Computed values

With HSE06 with spin-orbit coupling, we obtain for chalcopyrite MgSiP2 (space group I-42d) a m*_DOS,e (n side) of 0.38 m_0 and a theoretical smallest vertical gap relative to the band gap E_g of 0.00 eV. With HSE06 with spin-orbit coupling, we obtain for tricalcium uranate (space group #148) a m*_DOS,e (n side) of 29.2 m_0 and a theoretical smallest vertical gap relative to the band gap E_g of 0.00 eV. With HSE06 with spin-orbit coupling, we obtain for stannite Cu2CdSiTe4 (space group I-42m) a m*_DOS,e (n side) of 0.44 m_0 and a theoretical smallest vertical gap relative to the band gap E_g of 0.03 eV. With HSE06 with spin-orbit coupling, we obtain for Mg2SnSiN4 (space group I-4) a m*_DOS,e (n side) of 0.30 m_0 and a theoretical smallest vertical gap relative to the band gap E_g of 0.30 eV.